| compound | system | functional | shortest bond from adsorbate Si to surface Cu [Å] |
|---|---|---|---|
| disilazane adsorbed on bare Cu(111) | coverage 1.14 per nm², intact | rev-vdW-DF2 | 2.40 |